Task: estimate the PBEsol on r²SCAN+rVV10 geometries result for a polar o-phase (Pca21) Hf0.5Zr0.5O2 (010) film with 6 layers of metal ions and vacuum on both sides (polarization parallel to c, Hf–Zr alternating plane stacking, 2 by 1 cell, uncovered surfaces, 2 Y for Hf with 1 O vacancy per 53 Å² of cell area, dopants mid-slab) (remark: not checked against measurements; includes a rearrangement of a face).
Answer: solution energy (taking up bixbyite Y2O3 and giving off monoclinic HfO2) -0.158 eV per Y and magnitude of the change on doping in the vacuum-level step 0.10 eV

Task: estimate the LDA on r²SCAN+rVV10 geometries result for a polar o-phase (Pca21) HfO2 (010) film with 6 layers of metal ions and vacuum on both sides (polar axis c, 2×1 cell, bare, doped with 2 Y for Hf and 1 O vacancy per 53 Å² cell, dopants in the outermost cation layer at the face with the higher vacuum level before doping) (remark: not checked against measurements).
Answer: solution energy (taking up bixbyite Y2O3 and giving off monoclinic HfO2) -0.329 eV per Y and change on doping in the vacuum-level step (face with the higher vacuum level before doping minus face with the lower vacuum level before doping) -1.65 eV